- a single Zn adatom on monolayer WS2: DFT-PBEsol (remark: the same calculation in r2SCAN+rVV10 missed its lab check on barriers) lowest hopping diffusion barrier 0.026 eV